BaHfSi2O7 [C2] by r2SCAN → magnitude of the Hf quadrupole coupling constant 1296 MHz, highest nuclear quadrupole resonance frequency of hafnium 277 MHz, principal EFG component V$_{zz}$ at the Si site -2.98 ×10²¹ V/m², η of the EFG at Si 0.83
iridium gallium boride (IrGaB) [Cmcm] by r2SCAN → interband ε$_{2}$ averaged over 800–2500 nm 17
CaMnCoGe2 [I-4m2] by r2SCAN → real part of the dielectric function at 633 nm 7.6, ε″(633 nm) 17
Ca5Mg3 [Cmmm] by r2SCAN → DOS at E$_{F}$ 0.92 per eV per atom